[DFT-r2SCAN] ZrIrCo4 [F-43m], Ni substituting for Co, 1 in 16 (remark: doubtful: it includes the strain energy of another functional's geometry): substitution energy = -0.01 eV
[MS0] Ti8C3N4 [C2/m], silicon substitutional on carbon (Si_C) (site 2 of 2), substitution level 1/6 (remark: doubtful: it includes the strain energy of another functional's geometry): substitution energy = 4.50 eV
[DFT-HSE06] Ca2Zn7Al [P-4m2], Ta substituting for Ca, 1 in 8: substitution energy = 2.53 eV
[vdW-DF-C09] PdSeO3, P substituting for O (3-fold site) in a sheet, 1 in 18 (remark: doubtful: it includes the strain energy of another functional's geometry): substitution energy = 0.32 eV
[PET-OMAD-S (machine-learned potential)] Hf6O [R-3], vanadium substitutional on hafnium, substitution level 1/24: substitution energy = 0.97 eV
[WC] VCo2Si3 [R3m], platinum substitutional on cobalt (Pt_Co) (next to 7 Si and 1 V), substitution level 1/8 (remark: doubtful: it includes the strain energy of another functional's geometry): substitution energy = -0.42 eV
[DFT-r2SCAN] YRh4Ge2 [P42/mnm], Cu substituting for Rh, 1 in 16: substitution energy = 0.54 eV
[DFT-HSE06] Mg2Zn3Se2Te3 [Cm], Cu substituting for Zn (site 1 of 3), 1 in 9: substitution energy = 1.44 eV
[r2SCAN+SOC] K2CdO2 [Pbcn], strontium substitutional on potassium (Sr_K), substitution level 1/16: substitution energy = -1.23 eV
[DFT (LDA)] InGaAlSb3 [P3m1], lead substitutional on indium (Pb_In) (site 1 of 2), substitution level 1/6 (remark: doubtful: it includes the strain energy of another functional's geometry): substitution energy = 0.90 eV
[DFT-PBEsol] La4GeAs2 [I-42d], Sb substituting for As, 1 in 8: substitution energy = 0.58 eV
[DFT-PBEsol] Sr2SnO4 [Cmce], titanium substitutional on tin (Ti_Sn), substitution level 1/4: substitution energy = -4.60 eV
[DFT-HSE06] HfZrNi2Ge4 [P4mm], yttrium substitutional on zirconium (Y_Zr), substitution level 1/4: substitution energy = 0.11 eV
[DFT-HSE06] NaBrF2 [P63/mmc], Te substituting for Br, 1 in 8 (remark: doubtful: it includes the strain energy of another functional's geometry): substitution energy = 0.37 eV
[DFT (LDA)] YGaAl2N4 [Pm], germanium substitutional on gallium (Ge_Ga), substitution level 1/4 (remark: doubtful: it includes the strain energy of another functional's geometry): substitution energy = 1.75 eV
[DFT-r2SCAN] CsRbAs3 [Fmmm], strontium substitutional on cesium (Sr_Cs), substitution level 1/6: substitution energy = 0.43 eV
[DFT-HSE06] B20 RuGe, osmium substitutional on ruthenium (Os_Ru), substitution level 1/16 (remark: doubtful: it includes the strain energy of another functional's geometry): substitution energy = 0.81 eV
[DFT-PBEsol] MgLa2Ir4Si3 [C222], Ru substituting for Ir (site 2 of 3), 1 in 12: substitution energy = 0.37 eV
[DFT (LDA)] w-BN [P63mc], Ga substituting for B, 1 in 36 (remark: doubtful: it includes the strain energy of another functional's geometry): substitution energy = 4.69 eV
[SCAN+rVV10] Nb3Ga2C [P4132], tungsten substitutional on niobium (W_Nb), substitution level 1/12 (remark: doubtful: it includes the strain energy of another functional's geometry): substitution energy = 1.32 eV
[optB88-vdW] Ti3TaGa2N2 [P3m1], tungsten substitutional on titanium (W_Ti) (site 2 of 3), substitution level 1/12 (remark: doubtful: it includes the strain energy of another functional's geometry): substitution energy = 2.26 eV
[TM] Sr4CaO5 [I4/m], Na substituting for Ca, 1 in 4 (remark: doubtful: it includes the strain energy of another functional's geometry): substitution energy = 4.25 eV
[PET-MAD-S 1.6 (machine-learned potential)] SbAsS3 [Pnma], lead substitutional on antimony (Pb_Sb), substitution level 1/8 (remark: doubtful: it includes the strain energy of another functional's geometry): substitution energy = -0.56 eV
[DFT-HSE06] LaPd7 [Fm-3m], yttrium substitutional on lanthanum (Y_La), substitution level 1/4: substitution energy = -0.16 eV
[DFT-HSE06] Zr2Ta2MoC5 [Imm2], germanium substitutional on carbon (Ge_C) (site 2 of 5), substitution level 1/15: substitution energy = 2.19 eV
[DFT (LDA)] IrBi3O7 [Cmcm], N substituting for O (site 2 of 4), 1 in 28 (remark: doubtful: it includes the strain energy of another functional's geometry): substitution energy = 2.41 eV
[r2SCAN+D3(BJ)+SOC] Hf5S4Se4Te2 [Cm], antimony substitutional on selenium (Sb_Se) (site 3 of 4), substitution level 1/8 (remark: doubtful: it includes the strain energy of another functional's geometry): substitution energy = 2.66 eV
[DFT-r2SCAN] Mg5RhAg [P4/mmm], Pd substituting for Rh, 1 in 4: substitution energy = -0.25 eV
[DFT-HSE06] Ga3Al4N7 [C2/m], mercury substitutional on aluminum (Hg_Al) (site 2 of 2), substitution level 1/16 (remark: doubtful: it includes the strain energy of another functional's geometry): substitution energy = 8.98 eV
[DFT-PBEsol] NaMgIrH6 [F-43m], manganese substitutional on iridium (Mn_Ir), substitution level 1/4: substitution energy = 2.94 eV
[DFT-r2SCAN] Zn3N2 [Ia-3], As substituting for N (site 2 of 2), 1 in 16: substitution energy = 1.02 eV
[DFT-r2SCAN] GeAs2Te4 [R-3m], thallium substitutional on germanium (Tl_Ge), substitution level 1/4 (remark: doubtful: it includes the strain energy of another functional's geometry): substitution energy = -0.09 eV